An O atom (neighbours Zn at 1.92 Å (which has 3 O), In at 2.14 Å (5 O), Zn at 2.25 Å (4 O), In at 2.37 Å (3 O); 2.11 Å from the defect) at an O vacancy holding one H (charge -1; as H on metal; the missing O was bonded to 1 In, 1 Ga and 1 Zn; nearest metals Zn at 1.6 Å, Ga at 2.1 Å, In at 2.7 Å, In at 3.6 Å and In at 3.7 Å) in a-InGaZnO₄ (low density, 5.24 g/cc) was studied in HSE06 ΔSCF on r2SCAN geometries (remark: not checked against measurements; a learned potential made the glass; metals trap two of the electrons, and in HSE06 such forms are almost never as stable as charge +1; includes a lasting rearrangement of the glass; without the cell's charged background, about 0.2 eV higher per unit of positive charge), where its core-level O 1s binding-energy shift (relative to its element's mean in the defect-free film) equals -0.17 eV.
the [Ni(NH₂OH)₃(H₂O)₃]2+ cation in aqueous media (octahedral, triplet, ligand bound by 3 amine N, protonated at O on N ×3; ligand, in any protonation state: hydroxylamine) was studied in ωB97M-V/SMD//B3LYP-D4 with 12 explicit outer waters, where its total intrinsic atomic orbital charge on the outer waters equals 0.28 e.
Ir(CH₂CHCH)/Ir(211) was studied in rev-vdW-DF2, where its shortest bond from adsorbate Ir to surface Ir equals 2.60 Å, its shortest bond from adsorbate C to surface Ir equals 2.08 Å, its longest C-H bond length within the adsorbate equals 1.10 Å, its longest Ir-C bond length within the adsorbate equals 2.25 Å and its longest C-C bond length within the adsorbate equals 1.49 Å.
Within rev-vdW-DF2, the CH₃OH adsorbate on the Al/Ni-terminated NiAl(110) facet is found to have a zero-point energy change on adsorption of 0.04 eV, a net Bader charge on the adsorbate of -0.11 e, a work function change on adsorption (one adsorbate per 0.94 nm²) of -0.94 eV and a highest harmonic wavenumber of the adsorbate of 3459 cm-1.